Q: What does harmonic transition-state theory on RPBE//rev-vdW-DF2 give for the reaction CCHC* → CHC* + C* on Ni(111)?
A: The log10(kf/s⁻¹) at 200 °C is -0.3, the log10(kf/s⁻¹) at 300 °C is 2.1, the log10(kf/s⁻¹) at 400 °C is 3.8 and the log10 kb (s⁻¹ per site, unit coverages) at 300 °C is 4.4.

Q: What does harmonic transition-state theory on RPBE//rev-vdW-DF2 give for the reaction tmm* + O* → CH2C(CH)CH2* + OH* on Ru(10-15) (tmm: trimethylenemethane)?
A: The lg(kf/s⁻¹) at 200 °C, site-normalised, unit coverages is -5.9, the lg(kf/s⁻¹) at 300 °C, site-normalised, unit coverages is -2.5, the lg(kf/s⁻¹) at 400 °C, site-normalised, unit coverages is -0.2 and the log10 kb (s⁻¹ per site, unit coverages) at 300 °C is -1.3.

Task: estimate the harmonic transition-state theory on r2SCAN+rVV10//rev-vdW-DF2 result for SiHF₃(ads) → SiHF₂(ads) + F(ads) on hexagonal MoSi₂(101̄1) (Si termination) (remark: the same calculation in rev-vdW-DF2 missed its lab check on barriers).
Answer: log10(kf/s⁻¹) at 200 °C 1.5, log10(kf/s⁻¹) at 300 °C 3.2, log10(kf/s⁻¹) at 400 °C 4.5 and reactive sticking coefficient at 300 °C (log10) -9.8

Q: What does harmonic transition-state theory on RPBE//rev-vdW-DF2 give for Ti(HBr)N* formation from Ti(NH)Br* on N/Ti-terminated TiN(100)?
A: The log10(kf/s⁻¹) at 200 °C is -16.2, the log10(kf/s⁻¹) at 300 °C is -11.0, the log10(kf/s⁻¹) at 400 °C is -7.4 and the 300 °C reverse rate constant, log10(k/s⁻¹) is 12.4.

Q: What does harmonic transition-state theory on r2SCAN+rVV10//rev-vdW-DF2 give for the N₂H₄* → 2 NH₂* step on Mo(110) bearing an adlayer of 7.1 NH/nm² (slab cell with a surface area of 1.12 nm²) (remark: the same calculation in rev-vdW-DF2 missed its lab check on clean surfaces' barriers; the layer has a lower arrangement that the search missed; the search may have missed a lower arrangement of the layer)?
A: The log10(kf/s⁻¹) at 200 °C is 10.3, the log10(kf/s⁻¹) at 300 °C is 10.9, the log10(kf/s⁻¹) at 400 °C is 11.3 and the log10 kb (s⁻¹ per site, unit coverages) at 300 °C is -17.1.

Q: What does harmonic transition-state theory on r2SCAN+rVV10//rev-vdW-DF2 give for Al(CH₃)₂Cl₂* → Al(CH₃)Cl₂* + CH₃* on Al-terminated RuAl(100) (remark: the same calculation in rev-vdW-DF2 missed its lab check on barriers)?
A: The log10(kf/s⁻¹) at 200 °C is 8.3, the log10(kf/s⁻¹) at 300 °C is 9.3, the log10(kf/s⁻¹) at 400 °C is 10.0 and the log10 kb (s⁻¹ per site, unit coverages) at 300 °C is 7.6.

Task: estimate the harmonic transition-state theory on optB88-vdW//rev-vdW-DF2 result for conversion of surface-bound cyclo[CCHCH(O)CHCH] to cyclo[CCCH(O)CHCH] by O adatoms, with OH* as co-product, on Ir(211) (remark: the same calculation in rev-vdW-DF2 missed its lab check on barriers).
Answer: lg(kf/s⁻¹) at 200 °C, site-normalised, unit coverages -2.5, lg(kf/s⁻¹) at 300 °C, site-normalised, unit coverages 0.2, lg(kf/s⁻¹) at 400 °C, site-normalised, unit coverages 2.2 and log10 kb (s⁻¹ per site, unit coverages) at 300 °C 0.7

Task: estimate the harmonic transition-state theory on RPBE//rev-vdW-DF2 result for HCN* → CN* + H* on Al/Co-terminated CoAl(110).
Answer: log10(kf/s⁻¹) at 200 °C 5.6, log10(kf/s⁻¹) at 300 °C 7.0, log10(kf/s⁻¹) at 400 °C 8.1, log10 kb (s⁻¹ per site, unit coverages) at 300 °C 4.4 and reactive sticking coefficient at 300 °C (log10) 0.0

Q: What does harmonic transition-state theory on RPBE//rev-vdW-DF2 give for the reaction CHCHC(O)CHCC* + O* → CCHC(O)CHCC* + OH* on the Rh(211) surface?
A: The lg(kf/s⁻¹) at 200 °C, site-normalised, unit coverages is -3.2, the lg(kf/s⁻¹) at 300 °C, site-normalised, unit coverages is -0.4, the lg(kf/s⁻¹) at 400 °C, site-normalised, unit coverages is 1.6 and the log10 kb (s⁻¹ per site, unit coverages) at 300 °C is -5.5.

Q: What does harmonic transition-state theory on optB88-vdW//rev-vdW-DF2 give for the reaction Al(N(CH3)2)(CH3)* → Al(N(CH3)2)* + CH3* on Al/Sc-terminated Al3Sc(111) (remark: the same calculation in rev-vdW-DF2 missed its lab check on barriers)?
A: The log10(kf/s⁻¹) at 200 °C is -1.2, the log10(kf/s⁻¹) at 300 °C is 1.3, the log10(kf/s⁻¹) at 400 °C is 3.0 and the log10 kb (s⁻¹ per site, unit coverages) at 300 °C is 6.6.

Task: estimate the harmonic transition-state theory on r2SCAN+rVV10//rev-vdW-DF2 result for the reaction Ru(acac)(CO)2* → Ru(acac)(CO)* + CO* on Ru/Si-terminated CsCl-type RuSi(110) (acac: acetylacetonate) (remark: the same calculation in rev-vdW-DF2 missed its lab check on barriers).
Answer: log10(kf/s⁻¹) at 200 °C 6.9, log10(kf/s⁻¹) at 300 °C 8.1, log10(kf/s⁻¹) at 400 °C 9.0 and log10 kb (s⁻¹ per site, unit coverages) at 300 °C 6.2

Task: estimate the harmonic transition-state theory on RPBE//rev-vdW-DF2 result for SiCl₂CH₂CHCH₂* ⟶ SiClCH₂CHCH₂* + Cl* at the Ni-terminated (100) facet of δ-phase Ni₂Si (lattice constants b < a < c).
Answer: log10(kf/s⁻¹) at 200 °C 9.3, log10(kf/s⁻¹) at 300 °C 9.9, log10(kf/s⁻¹) at 400 °C 10.4 and log10 kb (s⁻¹ per site, unit coverages) at 300 °C 10.9

Task: estimate the harmonic transition-state theory on RPBE//rev-vdW-DF2 result for the reaction Ir(acac)(CO)2* → Ir(CH3C(O)CHC(CH2)O)(CO)2* + H* on Si-terminated IrSi(011) (axes b < a < c) (acac: acetylacetonate).
Answer: log10(kf/s⁻¹) at 200 °C 6.7, log10(kf/s⁻¹) at 300 °C 7.5, log10(kf/s⁻¹) at 400 °C 8.2 and reactive sticking coefficient at 300 °C (log10) -5.7

Q: What does harmonic transition-state theory on rev-vdW-DF2 give for the reaction Mo((CH3)3CN)2* → Mo((CH3)3CN)* + (CH3)3CN* on Si-terminated Mo3Si(110) (remark: this method missed its lab check on barriers)?
A: The log10(kf/s⁻¹) at 200 °C is -0.3, the log10(kf/s⁻¹) at 300 °C is 1.9, the log10(kf/s⁻¹) at 400 °C is 3.4 and the log10 kb (s⁻¹ per site, unit coverages) at 300 °C is 4.4.

Task: estimate the harmonic transition-state theory on optB88-vdW//rev-vdW-DF2 result for CHCHCHCHCC(ads) → CCHCHCHCC(ads) + H(ads) on Si-terminated tetragonal WSi₂(112) (remark: the same calculation in rev-vdW-DF2 missed its lab check on barriers; the surface itself rearranges).
Answer: log10(kf/s⁻¹) at 200 °C 0.1, log10(kf/s⁻¹) at 300 °C 2.4, log10(kf/s⁻¹) at 400 °C 4.0 and log10 kb (s⁻¹ per site, unit coverages) at 300 °C 1.8

Q: What does harmonic transition-state theory on optB88-vdW//rev-vdW-DF2 give for cleavage of bromine from surface-bound SiBrI₃, with SiI₃ and Br both staying adsorbed, on TaSi₂(101̄2) terminated by silicon (remark: the same calculation in rev-vdW-DF2 missed its lab check on barriers; further bonds break past the saddle)?
A: The log10(kf/s⁻¹) at 200 °C is 11.5, the log10(kf/s⁻¹) at 300 °C is 11.7, the log10(kf/s⁻¹) at 400 °C is 11.8, the log10 kb (s⁻¹ per site, unit coverages) at 300 °C is -0.9 and the reactive sticking coefficient at 300 °C (log10) is 0.0.

Q: What does harmonic transition-state theory on RPBE//rev-vdW-DF2 give for the reaction Rh(C2H4)2(Cp)* → Rh(C2H4)(Cp)* + C2H4* on Si-terminated MnP-type RhSi(011) (axes b < a < c) (remark: the reactant is unbound in this method, so this means little)?
A: The log10(kf/s⁻¹) at 200 °C is 8.9, the log10(kf/s⁻¹) at 300 °C is 9.9 and the log10(kf/s⁻¹) at 400 °C is 10.6.

Q: What does harmonic transition-state theory on rev-vdW-DF2 give for the surface reaction Mo(NH)Cl₄(ads) → MoNCl₄(ads) + H(ads) on the Mo/N-terminated (001) plane of β-Mo₂N (remark: this method missed its lab check on barriers; only an estimate, as no saddle converged; further bonds break past the saddle)?
A: The log10(kf/s⁻¹) at 200 °C is -2.0, the log10(kf/s⁻¹) at 300 °C is 0.9, the log10(kf/s⁻¹) at 400 °C is 2.9 and the log10 kb (s⁻¹ per site, unit coverages) at 300 °C is 1.5.

Task: estimate the harmonic transition-state theory on r2SCAN+rVV10//rev-vdW-DF2 result for AlH(CH₃)₂* → AlH(CH₃)* + CH₃* on Al-terminated Al₃Ta(110) (remark: the same calculation in rev-vdW-DF2 missed its lab check on barriers).
Answer: log10(kf/s⁻¹) at 200 °C 7.7, log10(kf/s⁻¹) at 300 °C 8.7, log10(kf/s⁻¹) at 400 °C 9.4, log10 kb (s⁻¹ per site, unit coverages) at 300 °C 10.7 and reactive sticking coefficient at 300 °C (log10) 0.0

Task: estimate the harmonic transition-state theory on rev-vdW-DF2 result for the decomposition of adsorbed cyclo[CH(SiCl₂)CHCHCHCH] to surface-bound cyclopentadienyl and SiCl₂ on the silicon-terminated (021) face of C49-TiSi₂ (lattice constants a < c < b) (remark: this method missed its lab check on barriers).
Answer: log10(kf/s⁻¹) at 200 °C 7.0, log10(kf/s⁻¹) at 300 °C 8.2, log10(kf/s⁻¹) at 400 °C 9.1 and log10 kb (s⁻¹ per site, unit coverages) at 300 °C 7.4

Q: What does harmonic transition-state theory on rev-vdW-DF2 give for the reaction H2* → 2 H* on Al/Ni-terminated NiAl(110) precovered with 7.5 Al(CH3) per nm² (slab cell with a surface area of 0.94 nm²) (remark: this method missed its lab check on clean surfaces' barriers; the layer rearranges into a higher form than its reference, and a lower one may exist; a lower path, on which other bonds change too, may exist; DFT didn't follow the whole path)?
A: The log10(kf/s⁻¹) at 200 °C is -4.0, the log10(kf/s⁻¹) at 300 °C is -1.6, the log10(kf/s⁻¹) at 400 °C is 0.2, the log10 kb (s⁻¹ per site, unit coverages) at 300 °C is -0.4 and the log10 of the unblocked reaction probability per gas-surface encounter at 300 °C (no blocking by the layer) is -13.2.

Q: What does harmonic transition-state theory on RPBE//rev-vdW-DF2 give for the dissociation of adsorbed PF into adsorbed F and P on Al/Ir-terminated IrAl(110) (remark: an adsorbate has partly split; the saddle has no imaginary mode on a rigid slab; the saddle is mainly another motion than the bond's breaking)?
A: The log10(kf/s⁻¹) at 200 °C is 9.8, the log10(kf/s⁻¹) at 300 °C is 10.4 and the log10(kf/s⁻¹) at 400 °C is 10.7.

Task: estimate the harmonic transition-state theory on RPBE//rev-vdW-DF2 result for the Al(CH₃)ClF* fragmentation step giving AlClF* + CH₃* on a RhAl(110) slab with an Al/Rh mixed termination.
Answer: log10(kf/s⁻¹) at 200 °C 8.5, log10(kf/s⁻¹) at 300 °C 9.1, log10(kf/s⁻¹) at 400 °C 9.5, log10 kb (s⁻¹ per site, unit coverages) at 300 °C 10.3 and reactive sticking coefficient at 300 °C (log10) -0.6

Q: What does harmonic transition-state theory on RPBE//rev-vdW-DF2 give for Ta(CH₃O)₃(NH)* → Ta(CH₃OH)(CH₃O)₂N* on the N-terminated ε-TaN(101̄1) surface?
A: The log10(kf/s⁻¹) at 200 °C is 2.5, the log10(kf/s⁻¹) at 300 °C is 4.5, the log10(kf/s⁻¹) at 400 °C is 5.9 and the 300 °C reverse rate constant, log10(k/s⁻¹) is 8.9.

Q: What does harmonic transition-state theory on r2SCAN+rVV10//rev-vdW-DF2 give for the elementary step HF(ads) + O(ads) → OH(ads) + F(ads) on Cu(111) (remark: the same calculation in rev-vdW-DF2 missed its lab check on barriers; a lower minimum lies just before the saddle)?
A: The lg(kf/s⁻¹) at 200 °C, site-normalised, unit coverages is 13.0, the lg(kf/s⁻¹) at 300 °C, site-normalised, unit coverages is 13.1 and the lg(kf/s⁻¹) at 400 °C, site-normalised, unit coverages is 13.1.